Simulation summary

[scalar-relativistic MP2] single gas-phase pair of neutral Kr and Pd atoms, lowest electronic state found, spin-unrestricted (remark: unlike r2SCAN's): number of excess majority-spin electrons at a distance of 0.6 Å = 2
[LAK on r²SCAN geometries] amorphous phase of In-Ga-Zn-O with 1:3:2 cation stoichiometry, O atom (bonded to 3 Ga; 3.59 Å from the defect) at an O vacancy holding two H (charge 0; as two H on metals; the missing O was bonded to 1 In, 1 Ga and 2 Zn; nearest metals Zn at 1.7 Å, Ga at 1.9 Å, Zn at 2.3 Å, In at 2.4 Å and Zn at 3.5 Å) (remark: such values missed their lab check; a learned potential made the glass): ¹⁷O C_Q = 5.02 MHz
[DFT (r2SCAN)] C54 TiSi2(001) with one adsorbed Ti atom per cell, 157 Å² surface cell, with a the shortest axis and c the longest (remark: not checked against measurements; the bare face reconstructs in this cell; includes a change of the whole surface's reconstruction): fraction of reflected electrons with conserved in-plane wavevector = 0.33, interband share of electron reflection = 0.53
[PBEsol on rescaled r²SCAN geometries (VASP)] Al (aluminum) (Fm-3m, cubic), Te replacing Al at the coherent twin interface with (111) twin plane, relative to its site in the bulk (remark: not checked against measurements): segregation energy in a hexagonally stacked layer 0.0 Å from the fault centre = -0.122 eV, relative energy of the site with local cubic stacking at a distance of 2.3 Å from the middle of the fault = -0.054 eV
[r²SCAN+rVV10] α-quartz SiO2(0001) with 9.7 geminal silanols per nm², etch step (*O)2SiF2 + COF2(g) → (*O)SiF3 + *OCOF (COF2 breaking the Si-O back bond), 1.44 nm² cell (remark: this method missed its lab check on barriers): ΔE‡ relative to the adsorbed reactants = 2.53 eV, ΔE_TS vs. isolated reactants = 2.08 eV, reverse barrier = 1.55 eV, E_a,overall (largest value of later-state energy minus earlier-state energy) = 2.53 eV
[PBEsol on HSE06 geometries] diamond cubic silicon, As at a substitutional site neighboring interstitial N (As_{Si}–N_{i}), charge +1, spin 1/2, about C1 symmetry, nucleus: As with 4 Si at 2.40 to 2.42 Å, part of the defect, 4.57 Å from the atom with the most spin (remark: this charge is never the stable one; rough, as it's sensitive to the k-mesh; the isotropic part lacks core polarization; in a test radical the isotropic part was over 25% off the all-electron value): ⁷⁵As isotropic hfcc = -1.10 MHz, axial hyperfine interaction parameter b for ⁷⁵As (where A∥ = a + 2b) = 2.07 MHz
[r²SCAN+rVV10] AlN(10-10) + 4.3 F/nm² (adsorbed on the bare surface), 0.93 nm² cell (remark: a rebuilt layer, which a real surface needn't reach): Q_Bader (mean, before modification) of surface Al that ends up bonded to 1 added F = 2.48 e, final-state mean Bader charge of surface aluminum bonded to 1 added F = 2.53 e, initial mean bond distance to back-bonded N neighbours, intact bonds, for surface Al that takes up 1 added F = 1.873 Å, ⟨d(Al–N)⟩ of the intact back bonds after modification for surface Al bonded to 1 of the added F atoms = 1.872 Å
[r²SCAN+rVV10] alpha-Al2O3 (0001) after chlorination, with 5.1 singly coordinated Cl and 5.1 bridging OH per nm², etch step *AlCl + HCl(g) → *AlCl-Cl + H (on 1 Cl) (HCl splitting its H-Cl bond), 1.37 nm² cell: highest occupied level of the slab relative to the vacuum level before reaction = -8.77 eV, slab LUMO energy vs. vacuum before the reaction step = -2.81 eV, change Δp in the outward component of the cell's electric dipole moment from the starting surface to the activated complex = 0.25 e Å
[r²SCAN+rVV10] bare Ru(0001) surface, reaction SiMe3(NEt2) → C7H18NSi* + H* (by C-H scission; SiMe3(NEt2) = (diethylamino)trimethylsilane), 1.01 nm² cell (remark: not checked against measurements): energy of the adsorbed products relative to the separated reactants, with surface annealing = -2.11 eV
[ωB97M(2)//PBE0-D3(BJ)] gas-phase reaction AlH2(iBu) → AlH2 + iBu (remark: not checked against measurements): bond dissociation enthalpy at 298 K = 331.4 kJ mol⁻¹
[rev-vdW-DF2] SiF2CH3 on Si-terminated tetragonal MoSi2(112) with 14.5 preadsorbed F atoms per nm², 1.24 nm² cell (remark: the surface itself rearranges; the layer rearranges into a higher form than its reference, and a lower one may exist; an adsorbed state may be short-lived; the layer has a lower arrangement that the search missed; may include a further rebuilding of the surface): net Bader charge of the adsorbate = 0.24 e, work-function difference between the surface with and without the adsorbate = -0.25 eV, highest-frequency harmonic mode of the adsorbate = 3075 cm⁻¹
[optB88-vdW//rev-vdW-DF2] surface reaction CHCHCHCHCCH(a) → CHCHCH(a) + CHCCH(a) over Si-terminated PtSi(011) (axes b < a < c) (remark: the same calculation in rev-vdW-DF2 missed its lab check): activation energy from the adsorbed reactant = 1.49 eV
[DFT (r2SCAN)] amorphous In-Ga-Zn oxide (In:Ga:Zn = 1:1:4), O atom (bonded to 1 In and 3 Zn; 3.95 Å from the defect) at an O vacancy (charge +2; the missing O was bonded to 1 In and 3 Zn; nearest metals Zn at 2.0 Å, Zn at 2.3 Å, In at 2.4 Å, Zn at 2.6 Å and Zn at 3.3 Å) (remark: such values missed their lab check; a learned potential made the glass): ¹⁷O C_Q = -2.34 MHz, electric field gradient asymmetry parameter = 0.89
[DFT (PBEsol)] Si3N4 (silicon nitride) (P63/m, hexagonal), β-Si3N4-type structure, in hydrostatic tension (remark: not checked against measurements): ideal hydrostatic tensile strength (first maximum of the true stress) = 41.4 GPa, mean linear engineering strain at peak stress = 13 %
[rev-vdW-DF2] the reaction SiHI* → SiH* + I* on Mo(321) (remark: not checked against measurements): reaction energy for separately adsorbed reactants and products = -2.05 eV
[r²SCAN with HSE06 band edges] tetragonal germanium dioxide, B on the O site (B_{O}) (remark: an unsure finite-size correction; a charge may not be stable): zero-phonon line for hole capture in charge state +3 = 1.93 eV, lattice relaxation energy for hole capture by the +3 charge state = 2.31 eV, mean phonon energy ħω for hole capture at q = +3 = 38 meV, lower bound on the Huang–Rhys factor S for hole capture in charge state +3 = 60.4, classical hole capture barrier from the configuration coordinate diagram (initial charge +3) = 0.02 eV